Within r2SCAN+rVV10, TaC(100) with a Zr3GeO8(001) overlayer (remark: an idealized interface; this method failed its lab check) is found to have a frozen-ion inverse interfacial capacitance of -0.7 m²/F and a ΔEOT (frozen ions) of -0.2 Å.
Within r2SCAN+rVV10, NdB3O6(10-1) with a β-W(100) overlayer is found to have a smallest cross-interface atomic separation of 2.15 Å and an interface dipole (ID) of 1.77 eV.
AlP(110)/SiGe(110), fit 2 was studied in r2SCAN+rVV10 with dielectric-dependent hybrid r2SCAN band edges (remark: this method missed its lab check), where its valence band discontinuity ΔEv (positive if higher in the film) equals -1.61 eV and its conduction band discontinuity ΔEc (positive if higher in the film) equals -0.08 eV.
In0.3125Ga0.6875As0.375Sb0.625/InAs (substrate: InAs(001)) was studied in HSE06 + SOC, where its conduction band discontinuity ΔEc (positive if higher in the second layer) equals -0.449 eV, its valence band discontinuity ΔEv (positive if higher in the first layer) equals 0.440 eV, its calculated Eg(first layer) equals 0.308 eV and its calculated Eg(second layer) equals 0.300 eV.
MoO3(100) with a Cu2ZnGeS4(001) overlayer was studied in r2SCAN+rVV10, where its work per unit area to separate the interface into two free surfaces equals 0.59 J/m2, its smallest cross-interface atomic separation equals 1.97 Å and its interface dipole (ID) equals -1.67 eV.
Within r2SCAN+rVV10 with HSE06 band edges, the zinc blende-structured BN(110)/Ag(001) interface is found to have a barrier height ΦBn of 1.92 eV.
Within r2SCAN+rVV10, SiO2(101) [P4_12_12] with a WC(11-20) overlayer is found to have a smallest cross-interface atomic separation of 2.06 Å and an interface dipole (ID) of -2.52 eV.
Within r2SCAN+rVV10, RbCaF3(100) with a Ni3P(100) overlayer (remark: this method failed a lab check: work of separation) is found to have a work per unit area to separate the interface into two free surfaces of 0.78 J/m2.
Within HSE06 + SOC, In0.0625Al0.4375Ga0.5N/InxGa1−xN (x = 0.125) (substrate: GaN(0001)) is found to have a conduction band discontinuity ΔEc (positive if higher in the second layer) of -0.666 eV, a calculated Eg(first layer) of 3.827 eV and a calculated Eg(second layer) of 2.746 eV.
BaZrO3/SrZrxHf1−xO3 (x = 0.75) (substrate: BaZrO3(001)) was studied in a dielectric-dependent hybrid + SOC, where its valence band discontinuity ΔEv (positive if higher in the first layer) equals 0.194 eV, its calculated Eg(first layer) equals 5.163 eV and its calculated Eg(second layer) equals 5.846 eV.
the CaO(001)/Cu(111) interface was studied in r2SCAN+rVV10 with HSE06 band edges, where its barrier height ΦBn equals 2.82 eV.
Within r2SCAN+rVV10, BiFeO3(11-20) with a HfRu(110) overlayer (remark: this method failed a lab check: work of separation) is found to have a work per unit area to separate the interface into two free surfaces of 3.85 J/m2.
Pt_Ti at the C54-TiSi2(111)/Si(001) interface (sheet concentration of 1.12×10¹⁴ atoms/cm²) was studied in HSE06 (remark: another sort of site lies lower; an idealized interface; the same calculation in r2SCAN failed its lab check), where its energy on the substitutional site in the first atomic layer of Si relative to the main interface site equals -0.14 eV, its ΔE(X_Ti, layer 2 of C54-TiSi2), referenced to the main interface site equals 0.00 eV and its substitutional impurity energy on the Ti site in bulk C54-TiSi2, relative to the main interface site equals 1.64 eV.
Within r2SCAN+rVV10, I-42d AgInSe2(101) on I-42d AgGaTe2(101), fit 2 is found to have a reversible work per unit area to separate the interface into two free surfaces of 0.88 J/m2, a min. cross-interface atomic distance of 2.43 Å and an interfacial dipole step Δ_dip of 0.10 eV.
Within r2SCAN+rVV10, the MoxW1−xTe2 (x = 0.25)/PtSTe vdW heterojunction is found to have a binding energy Eb of 15.86 meV/Å^2, a separation between the two sheets of 3.902 Å and an interfacial dipole shift of -0.066 eV.
Within r2SCAN+rVV10, I41/amd WB(001) on R-3c Al2O3(01-12) (remark: this method failed a lab check: work of separation) is found to have a work per unit area to separate the interface into two free surfaces of 1.69 J/m2.